Computed values

Calculations on the point defect V_{O}^0 in rubidium gold oxide (Rb3AuO2) (R-3c, No. 167) (24 atoms per supercell, pure elements as reference) with PBE (remark: doubtful) yield a formation enthalpy of 3.21 eV. Calculations on a neutral As vacancy (site 2 of 7) in In6AlAs7 (P1) (28-atom cell, from the pure elements) with PBEsol yield a formation enthalpy of 2.30 eV. Calculations on the point defect Sc_{Sr}^0 in strontium scandium hafnium germanide (SrSc2HfGe2) (I4mm, No. 107) (30 atoms per supercell, pure elements as reference) with PBE yield a formation enthalpy of -0.57 eV. With PBE, we obtain for the point defect N_{i}^0 in ordered CoGe0.25Si0.75 (R3, No. 146) (32 atoms per supercell, pure elements as reference) (remark: doubtful: it includes the strain energy of another functional's geometry) a formation enthalpy of 2.92 eV. With PBEsol, we obtain for the point defect Ga_{i}^0 in β-gallium(III) selenide (30-atom cell, Se-rich growth conditions) a formation enthalpy of 3.24 eV. Calculations on the point defect P_{N}^0 in In3NPAs (P3m1, No. 156) (24 atoms per supercell, pure elements as reference) with PBE yield a formation enthalpy of -1.60 eV. With PET-OMat-S (machine-learned potential), we obtain for the point defect V_{Si}^0 in scheelite-type zirconium silicate (24 atoms per supercell, pure elements as reference) a formation enthalpy of 13.32 eV. Calculations on the point defect S_{W}^0 in a sheet of tungsten disulfide (36-atom cell, S-rich growth conditions) with PET-OMat-S (machine-learned potential) yield a formation enthalpy of 3.31 eV. With PBE+D3(BJ), we obtain for a neutral Sb-on-Bi antisite (site 4 of 4) in Bi2SbTe3 (P3m1) (36-atom cell, from the pure elements) a formation enthalpy of 0.05 eV. With LDA, we obtain for the point defect V_{F}^0 in elpasolite dipotassium sodium hexafluoroaluminate (40 atoms per supercell, pure elements as reference) (remark: doubtful: it includes the strain energy of another functional's geometry) a formation enthalpy of 7.13 eV. Calculations on a neutral Bi vacancy (site 2 of 2) in GeBi2Se4 (R3m) (28-atom cell, from the pure elements) with PET-OMat-S (machine-learned potential) (remark: doubtful: it includes the strain energy of another functional's geometry) yield a formation enthalpy of 1.04 eV. With PET-OMat-S (machine-learned potential), we obtain for the point defect Ga_{N}^0 (next to 1 Al and 3 Ga) in gallium aluminum nitride (GaAl2N3) (Cmc21, No. 36) (24 atoms per supercell, pure elements as reference) a formation enthalpy of 7.96 eV. With PBEsol, we obtain for a neutral O interstitial in LaGa2 (Cmmm) (under -2.4% of biaxial strain in the (11-20) plane, 24-atom cell, Ga-rich) a formation enthalpy of -3.78 eV. Calculations on the point defect Cd_{i}^0 in CaCd3 intermetallic (Pm-3m, No. 221) (32-atom cell, Cd-rich growth conditions) with r²SCAN (remark: doubtful) yield a formation enthalpy of -1.42 eV. Calculations on the point defect Hf_{Zr}^0 in ZrHf2S3Se3 (P3m1, No. 156) (36 atoms per supercell, pure elements as reference) with r²SCAN+D3(BJ) yield a formation enthalpy of -0.02 eV. With SevenNet-l3i5 (machine-learned potential), we obtain for the point defect V_{Al}^0 (site 3 of 3) in ordered Ga0.5Al1.5O3 (R3, No. 146) (40 atoms per supercell, pure elements as reference) a formation enthalpy of 11.41 eV. With MACE-MPA-0 (machine-learned potential), we obtain for a neutral K vacancy in K2PdCl4 (P4/mmm) (28-atom cell, from the pure elements) a formation enthalpy of 3.67 eV. Calculations on the point defect V_{C}^0 (next to 3 Nb and 3 Ti) in titanium niobium aluminum carbide (TiNb3Al2C2) (P3m1, No. 156) (32 atoms per supercell, pure elements as reference) with r²SCAN (remark: doubtful: it includes the strain energy of another functional's geometry) yield a formation enthalpy of 3.22 eV. Calculations on the point defect V_{Co}^0 in ScTiCo4 intermetallic (F-43m, No. 216) (24 atoms per supercell, pure elements as reference) with PBE (remark: doubtful) yield a formation enthalpy of 1.90 eV. Calculations on the point defect Li_{i}^0 in lithium bismuthate (R-3, No. 148) (40 atoms per supercell, pure elements as reference) with rev-vdW-DF2 (remark: doubtful: it includes the strain energy of another functional's geometry) yield a formation enthalpy of -2.74 eV. Calculations on a neutral As vacancy (next to 1 Al and 3 Ga) in GaAl2As3 (P3m1) (24-atom cell, from the pure elements) with PBE (remark: doubtful: it includes the strain energy of another functional's geometry) yield a formation enthalpy of 2.85 eV. Calculations on the point defect Sn_{Mg}^0 in a sheet of magnesium tin bromide (Mg2SnBr6) (27 atoms per supercell, pure elements as reference) with PBE yield a formation enthalpy of 2.26 eV. With PET-OMat-S (machine-learned potential), we obtain for the point defect V_{Al}^0 (site 1 of 6) in Al6N5P (P3m1, No. 156) (36 atoms per supercell, pure elements as reference) (remark: doubtful: the cell isn't fully relaxed) a formation enthalpy of 6.47 eV. Calculations on a neutral O interstitial in alpha-CsCl (Pm-3m) (32-atom cell, Cs-rich) with PBE+D3(BJ) (remark: doubtful: it includes the strain energy of another functional's geometry) yield a formation enthalpy of 1.26 eV. With r²SCAN+D4, we obtain for the point defect V_{B}^0 in LaBC (I4mm, No. 107) (24 atoms per supercell, pure elements as reference) a formation enthalpy of 0.90 eV. With MACE-MPA-0 (machine-learned potential), we obtain for the point defect Al_{Ga}^0 (site 1 of 2) in ordered Ga0.5Al0.5P (R3m, No. 160) (32-atom supercell under -2.4% (0001) biaxial strain ({111} of the parent cubic lattice), pure-element chemical potentials) a formation enthalpy of -0.42 eV. With PBE, we obtain for a neutral N interstitial in Ni3N (P6322) (24-atom cell, Ni-rich) a formation enthalpy of 3.19 eV. Calculations on the point defect V_{O}^0 (site 3 of 3) in silica (Ima2, No. 46) (36-atom cell, Si-rich growth conditions) with PBE yield a formation enthalpy of 1.02 eV. With SCAN, we obtain for the point defect V_{Ge}^0 in ordered Si0.5Ge0.5 (Imm2, No. 44) (-1% equibiaxial strain parallel to (001) ({100} in the tetragonal frame), cell size 32 atoms, Si-rich chemical potentials) (remark: doubtful: it includes the strain energy of another functional's geometry) a formation enthalpy of 3.72 eV. Calculations on the point defect V_{Ta}^0 in ordered HfTa0.5Nb0.5C2 (P2/m, No. 10) (32 atoms per supercell, pure elements as reference) with PBE (remark: doubtful: it includes the strain energy of another functional's geometry) yield a formation enthalpy of 6.38 eV. Calculations on a neutral O vacancy (site 3 of 3) in In4O3Te3 (P1) (30-atom cell, from the pure elements) with MACE-MPA-0 (machine-learned potential) yield a formation enthalpy of 3.03 eV. Calculations on the point defect V_{P}^0 (site 2 of 2) in Ga3PAs2 (P3m1, No. 156) (36 atoms per supercell, pure elements as reference) with PBE yield a formation enthalpy of 3.18 eV.